Computed values

PBEsol gives the band of the bend of OH bonded to Ga and Si (one mode per cell) at the reacting site after the step O-SiMe3* + GaMe3 → O-GaMe2* + SiMe4 (earlier: SiMe3(NMe2) binds at O-H and loses NMe2 as HNMe2) on SiO2(101) (α-cristobalite, 4.9 single silanols/nm²) (1.6 nm² surface cell) (remark: such values missed their lab check in r2SCAN+rVV10; the product may have lower forms) a harmonic wavenumber of 1072 cm-1.